* the aqueous cleavage of the Si-Cl bond of Si(SiH3)3-Cl (a cluster model of silicon after a halogen's etch) by water (helped by HF), 3 further explicit waters, etchant at 1 mol/L, associative path: r2SCAN-D4/SMD//B3LYP-D4 (remark: this method missed its lab check; the vibrations don't confirm a saddle) Gibbs energy barrier at 25 °C (largest rise from the reactants or any minimum reached first) 39.5 kJ/mol, log10 of the Eyring rate per bond in s⁻¹ (25 °C, 1 mol/L of etchant) 5.9
* breaking of the Si–N bond by two molecules of aqueous HF in a Si(NH₂)₃-N(SiH₃)₂ cluster representing silicon nitride, reactants plus 3 explicit H2O, preformed etchant complex conc. 1 M, associative mechanism, alt. to lowest path found: PBE0-D3(BJ)/SMD//B3LYP-D4 (remark: this method missed its lab check; ωB97M-V's Si-N barriers are far below those from measured etch rates) Gibbs energy barrier at 25 °C (largest rise from the reactants or any minimum reached first) 91.0 kJ/mol